At the r²SCAN+rVV10 shifted to the HSE06 gap level, Zn2(O2)F4 (space group C2/m, no. 12) shows a n_∞ of 1.48, an optical permittivity ε_opt of 2.18, an index of refraction at 589 nm of 1.49, a long-wavelength Δn of 0.070, a birefringence (λ = 589 nm) of 0.072 and a reciprocal dispersive power of 66.
According to r²SCAN+rVV10 shifted to the HSE06 gap, Tl3Sm2BiSe6 (thallium samarium bismuth selenide) (space group C2/m, no. 12) has a n_∞ of 3.06, an optical permittivity ε_opt of 9.36, an index of refraction at 589 nm of 3.63, a long-wavelength Δn of 0.059, a birefringence (λ = 589 nm) of 0.148 and a direct absorption edge (α = 1 μm⁻¹) of 2.21 eV.
At the r²SCAN+U shifted to the HSE06 gap level, ScTi2O5 (scandium titanium oxide) (space group Cc, no. 9) shows a n_∞ of 2.39, an optical permittivity ε_opt of 5.69, an index of refraction at 589 nm of 2.33, a long-wavelength Δn of 0.138, a birefringence (λ = 589 nm) of 0.985 and a direct absorption edge (α = 1 μm⁻¹) of 1.56 eV.
At the r²SCAN shifted to the HSE06 gap level, KHgAsO4 (space group I-4, no. 82) shows a n_∞ of 1.71, an optical permittivity ε_opt of 2.93, an index of refraction at 589 nm of 1.76, a long-wavelength Δn of 0.055, a birefringence (λ = 589 nm) of 0.055 and a reciprocal dispersive power of 20.
At the r²SCAN shifted to the HSE06 gap level, perovskite gadolinium indate shows a n_∞ of 2.03, an optical permittivity ε_opt of 4.14, an index of refraction at 589 nm of 2.08, a long-wavelength Δn of 0.041, a birefringence (λ = 589 nm) of 0.042 and a reciprocal dispersive power of 36.
According to r²SCAN+rVV10 shifted to the HSE06 gap, NbOCl3 (space group P-421m) has a n_∞ of 2.07, an optical permittivity ε_opt of 4.29, an index of refraction at 589 nm of 2.16, a long-wavelength Δn of 0.061, a birefringence (λ = 589 nm) of 0.079 and a reciprocal dispersive power of 16.
According to r²SCAN+rVV10 shifted to the HSE06 gap, ScSe2Br2 (space group P-1) has a n_∞ of 2.39, an optical permittivity ε_opt of 5.73, an index of refraction at 589 nm of 3.13, a long-wavelength Δn of 0.268, a birefringence (λ = 589 nm) of 0.824 and a direct absorption edge (α = 1 μm⁻¹) of 2.06 eV.
At the r²SCAN+U shifted to the HSE06 gap level, MnHfO3 (manganese hafnium oxide) (space group R-3, no. 148) shows a n_∞ of 2.01, an optical permittivity ε_opt of 4.05, an index of refraction at 589 nm of 2.05, a long-wavelength Δn of 0.069, a birefringence (λ = 589 nm) of 0.073 and a reciprocal dispersive power of 37.
According to r²SCAN shifted to the HSE06 gap, NaPrFeH6 (sodium praseodymium iron hydride) (space group P3m1, no. 156) has a n_∞ of 2.23, an optical permittivity ε_opt of 4.98, an index of refraction at 589 nm of 2.33, a long-wavelength Δn of 0.126, a birefringence (λ = 589 nm) of 0.146 and a reciprocal dispersive power of 16.
At the r²SCAN+U shifted to the HSE06 gap level, Zn2FeRh3O8 (space group R-3m) shows a n_∞ of 2.40, an optical permittivity ε_opt of 5.74, an index of refraction at 589 nm of 2.54, a long-wavelength Δn of 0.024, a birefringence (λ = 589 nm) of 0.006 and a reciprocal dispersive power of 11.
At the r²SCAN+rVV10 shifted to the HSE06 gap level, CsOsHBr6 (space group P-1) shows a n_∞ of 2.23, an optical permittivity ε_opt of 4.96, an index of refraction at 589 nm of 2.41, a long-wavelength Δn of 0.300, a birefringence (λ = 589 nm) of 0.650 and a direct absorption edge (α = 1 μm⁻¹) of 1.43 eV.
According to r²SCAN shifted to the HSE06 gap, SrSi(AsO4)2 (space group C2/m) has a n_∞ of 1.72, an optical permittivity ε_opt of 2.96, an index of refraction at 589 nm of 1.74, a long-wavelength Δn of 0.050, a birefringence (λ = 589 nm) of 0.051 and a reciprocal dispersive power of 60.
In experiments on SiO2 (phase not stated), the refractive index is 1.54 (powder, filler pigment) and the electronic permittivity is 2.3 (from n squared). In experiments on SiO2 (quartz, P3121), the size of the birefringence is 0.0093 (single crystal, at 486 nm). According to r²SCAN shifted to the HSE06 gap, SiO2 (silica) (space group P2/c, no. 13) has a n_∞ of 1.37, an optical permittivity ε_opt of 1.88, an index of refraction at 589 nm of 1.38, a long-wavelength Δn of 0.002, a birefringence (λ = 589 nm) of 0.002 and a reciprocal dispersive power of 86.
According to r²SCAN shifted to the HSE06 gap, Cs2Th(BO3)2 (space group R-3m, no. 166) has a n_∞ of 1.72, an optical permittivity ε_opt of 2.96, an index of refraction at 589 nm of 1.74, a long-wavelength Δn of 0.077, a birefringence (λ = 589 nm) of 0.083 and a reciprocal dispersive power of 54.
At the r²SCAN+rVV10 shifted to the HSE06 gap level, Rb2CuHgCl6 (space group I4/mmm) shows a n_∞ of 1.99, an optical permittivity ε_opt of 3.96, an index of refraction at 589 nm of 2.36, a long-wavelength Δn of 0.081, a birefringence (λ = 589 nm) of 0.344 and a direct absorption edge (α = 1 μm⁻¹) of 2.19 eV.
According to r²SCAN shifted to the HSE06 gap, Rb3Na2PbF9 (rubidium sodium lead fluoride) (space group P-3m1, no. 164) has a n_∞ of 1.46, an optical permittivity ε_opt of 2.14, an index of refraction at 589 nm of 1.48, a long-wavelength Δn of 0.017, a birefringence (λ = 589 nm) of 0.020 and a reciprocal dispersive power of 43.